Simulation summary

crystal; space group; case; functional; remark; result; experiment
Na2CuGe2O6; P21/c; -; GGA-PBE; -; ⟨d⟩ from the Ge site to its 3 NNs 1.779 Å; -
YGaAl2N4; P-42m; +1% uniaxial strain along [001]; DFT-LDA; -; computed lowest direct band-gap energy E_dir 2.577 eV; -
PbZnSSe; R3m; on the lattice of PbSnSSe; mBJ; -; computed lowest direct band-gap energy E_dir 1.525 eV; -
TaWMo2S8; Pmm2; +3.6% uniaxial strain along [100]; PBE+D3(BJ); -; "longest S bond length in the first coordination shell 2.452 Å; average lateral strain -0.637 %"; -
Ag2SnBr4Cl2; I4/mmm; -; GGA-PBEsol; -; CBM effective mass 0.26 mₑ; -
Pb2TiSnO6; Fm-3m; -; GGA-PBEsol; doubtful; hole effective mass mh* harmonically averaged over directions 1.503 mₑ; -
MnPt3O8; C2/m; +1.5% biaxial strain in the (001) plane, other dimensions held; GGA-PBE; -; magnetic moment per atom 0.26 μB per atom; -
PdCo; R-3m; -0.75% biaxial strain in the (0001) plane; r²SCAN; not the ground state; "electronic density of states near the Fermi level (within about 0.4 eV) 1.228 states/eV per atom; largest atomic spin magnetic moment 2.081 Bohr magnetons"; unstrained PdCo (phase not stated): ordered moment = 1.97 μB (for Co, neutron diffraction)
Mg2GeSiO6; R3; -2% biaxial strain in the (0001) plane; GGA-PBEsol; -; average in-plane stress (σxx + σyy)/2 (tensile > 0) -10.51 GPa; -
AgCu2Ga; F-43m; on the lattice of AgCu2Al; GGA-PBEsol; -; "avg. NN distance rNN 2.597 Å; ⟨d⟩ from the Ga site to its 8 NNs 2.597 Å"; -
InI; -; isolated sheet, -0.8% biaxial strain in its plane; GGA-PBEsol; -; "avg. NN distance rNN 3.172 Å; height difference Δz between the highest and lowest atoms 3.536 Å; shortest In nearest-neighbour distance 3.172 Å; longest In bond length in the first coordination shell 3.363 Å"; -
4H-BaSrMn2O6; -; +3% biaxial strain in the (0001) plane; CHGNet 0.3.0 (machine-learned potential); not the ground state; "total energy per atom referenced to zero strain 11.99 meV per atom; average in-plane stress (σxx + σyy)/2 (tensile > 0) 4.896 GPa"; -
AuGaTe2; R-3m; -; PBE+D3; -; "electronic density of states near the Fermi level (within about 0.2 eV) 0.501 states/eV per atom; average vF 8.467 10⁵ m/s"; -
Zn2PBr; -; sheet; PBE+D3(BJ); doubtful; conduction band minimum below the vacuum level 3.68 eV; -
NbMoCN; P3m1; +0.5% uniaxial strain along [0001]; GGA-PBE; -; "electronic density of states near the Fermi level (within about 0.2 eV) 0.375 states/eV per atom; average vF 3.243 10⁵ m/s"; -
TiSi; Cmmm; -1.5% biaxial strain in the (001) plane; DFT-LDA; -; atomic volume 13.5 Å3/atom; -
VCuCl2F; C2/m; at 3 GPa; optB88-vdW+U; -; magnetic moment per atom 0.00 μB per atom; -
NbMnC; Pnc2; +3.6% uniaxial strain along [001], other dimensions held; r²SCAN; -; magnetic moment per atom 0.72 μB per atom; -
phenacite-type Ge3N4; -; -; GGA-PBE; -; CBM effective mass 0.25 mₑ; -
TbN; Fm-3m; +0.8% uniaxial strain along [111]; GGA-PBEsol; -; magnetic moment per atom 3.04 μB per atom; unstrained TbN (Fm-3m): saturation moment per atom = 3.15 μB (0 K)
CdHgCl4; C2/m; -; HSE06@PBE; -; computed E_gap 3.61 eV; -
MnFe2Ni9; P4/mmm; -; MEAM (force field); -; B0 182 GPa; -
MnCoAs4; P2/m; -1% biaxial strain in the (001) plane; GGA-PBEsol; -; magnetic moment per atom 0.14 μB per atom; -
Ni3Ag3Al2; Pmm2; +2% biaxial strain in the (001) plane; EAM (force field); -; "total energy per atom referenced to zero strain 5.033 meV per atom; average in-plane stress (σxx + σyy)/2 (tensile > 0) 2.603 GPa"; -